Within GGA-PBEsol, AlGa4As5 in I-4 (remark: without LO-TO splitting) is found to have a highest Γ-point phonon frequency of 345 cm^-1.